Calculated properties

At the TASK level, MgBaAsH in No. 129 shows a mean electron mass of 0.57 electron masses.
According to DFT-r2SCAN, SnAl$_{4}$SiS$_{2}$ in No. 82 has a mean electron mass of 0.35 electron masses.
At the BLYP level, Rb$_{2}$PbZnF$_{6}$ (rubidium lead zinc fluoride) in No. 225 shows a mean electron mass of 0.67 electron masses.
According to DFT-PBEsol, Mg$_{2}$SeTe in No. 123 has a mean electron mass of 0.24 electron masses.
According to rVV10, PtHf$_{2}$S$_{2}$Se$_{4}$ in No. 156 (remark: doubtful: the gap is so narrow that the bands may be inverted) has a mean electron mass of 0.54 electron masses.
According to HSE06+D3(BJ), As$_{3}$PS$_{6}$ in No. 6 has a mean electron mass of 0.29 electron masses.
According to DFT-PBEsol, Pb$_{2}$Ti$_{3}$O$_{8}$ (lead titanium oxide) in No. 12 has a mean electron mass of 1.28 electron masses.
At the r2SCAN+rVV10 level, Bi$_{4}$As$_{2}$S$_{3}$ in No. 164 shows a mean electron mass of 0.13 electron masses.